{"compound": "free-standing Hf₀.₅Zr₀.₅O₂ slab (parent phase: monoclinic P21/c, orientation: (010), cation layers: 4)", "system": "Hf planes alternating with Zr planes, no capping or adsorbates", "method": "r2SCAN+rVV10", "remark": "not checked against measurements; the film left that phase as it relaxed, and what it became depends on the search", "bond length averaged over cation layer 1 as counted from each of the two surfaces [Å]": 2.082, "bond length averaged over cation layer 2 as counted from each of the two surfaces [Å]": 2.136}
{"compound": "MoSi₂", "space_group": "No. 139", "system": "Moᵢ center", "method": "PBEsol + defect scattering theory", "remark": "not checked against measurements; only the initial slope, as a whole at.% may add far less; a host atom left its site as it relaxed", "average residual resistivity per at.% over crystal directions, dilute limit [μΩ cm per at.%]": 175}
{"compound": "gas-phase dissociative ionization e⁻ + GaMe3(OMe2) → GaMe2(OMe2) + CH3⁺ + 2 e⁻", "method": "ωB97M-V//ωB97X-D3(BJ)", "remark": "not checked against measurements", "thermochemical reaction threshold ΔE(0 K) [eV]": 13.08}
{"compound": "SiIN(C(CH₃)(NCH₃))(CH₃) adsorbed on Si-terminated NiSi₂(111)", "method": "rev-vdW-DF2", "internal Si-I bond length of the adsorbate [Å]": 2.51}
{"compound": "a free-standing (100) film of 8 cation layers cut from tetragonal (P42/nmc) HfO2", "system": "indexed on a 3.6 × 3.6 × 5.2 Å cell, with 4 H2O taken up on each face per 37 Å² cell", "method": "PBEsol on r2SCAN+rVV10 geometries", "remark": "not checked against measurements; it may have no barrier to the lower form; some molecules are loosely bound and turn easily; sensitive to the arrangement of H; only metastable", "magnitude of the vacuum potential step across the slab [eV]": 0.53}
{"compound": "surface reaction MoF₆(ads) + Zn(ads) → MoF₅(ads) + ZnF(ads) on Mo(110)", "method": "harmonic transition-state theory on r2SCAN+rVV10//rev-vdW-DF2", "remark": "the same calculation in rev-vdW-DF2 missed its lab check on barriers; an adsorbed state has a lower form, perhaps behind a barrier; only an estimate, as no saddle converged; further bonds break past the saddle", "log10(kf/s⁻¹) at 200 °C, per site at unit coverages": 6.5, "log10(kf/s⁻¹) at 300 °C, per site at unit coverages": 7.9, "log10(kf/s⁻¹) at 400 °C, per site at unit coverages": 8.8}
{"compound": "cubic diamond (C)", "system": "Nᵢ center, defect charge -1, conc. 1E20 cm-3, temp. 300 K, relaxation-time approx., w/o free-carrier scattering", "method": "r2SCAN + T-matrix and Boltzmann transport", "remark": "this method missed its lab check on dopants that give free carriers", "frequency at which the cumulative κL reaches 50% of its total [THz]": 6.3, "phonon MFP at 50% thermal conductivity accumulation [nm]": 1400}
{"compound": "wurtzite Al₀.₇₅Sc₀.₂₅N alloyed with Ca and Zr at 2.08% and 2.08% of the cation sites, respectively", "system": "fully relaxed, single Al₃₄Sc₁₂ZrCaN₄₈ SQS, single domain", "method": "GGA-PBEsol", "remark": "not checked against measurements", "elastic modulus C11 [GPa]": 298, "elastic modulus C12 [GPa]": 143, "elastic modulus C13 [GPa]": 127, "elastic modulus C33 [GPa]": 217, "elastic modulus C44 [GPa]": 94}